Crystal	Space group	Method	Direct absorption onset at α = 1 μm⁻¹ [eV]	Computed absorption onset relative to the band gap [eV]	Direct absorption onset at α = 10 μm⁻¹ [eV]	α_direct at λ = 589 nm [per μm]	Theoretical maximum power conversion efficiency of a 0.5 μm thick solar cell from direct absorption [%]
C13H15NO4Zn	P-1, triclinic	r²SCAN+rVV10 shifted to the HSE06 gap	3.12	0.00	3.15	0.00	2.9
C22H18CuN2O18Yb2	P-1, triclinic	r²SCAN+rVV10 shifted to the HSE06 gap	3.90	0.01	3.90	0.00	0.1
VOF3 (vanadium oxytrifluoride)	Pc, monoclinic	r²SCAN+rVV10 shifted to the HSE06 gap	4.86	0.07	4.96	0.00	0.0
Na3MnH8	I-42m	r²SCAN shifted to the HSE06 gap	4.06	0.63	6.14	0.00	0.0
Bi3ScCr2O12	C2/c, monoclinic	r²SCAN shifted to the HSE06 gap	3.02	0.12	3.10	0.00	4.2
α-lithium gallate	R-3m, rhombohedral	r²SCAN shifted to the HSE06 gap	6.17	0.25	6.56	0.00	0.0
Na2SbO(OH)5	P-1	r²SCAN shifted to the HSE06 gap	5.44	0.18	6.42	0.00	0.0
InAlCr2O6	R3	r²SCAN+U shifted to the HSE06 gap	4.43	0.08	4.61	0.00	0.0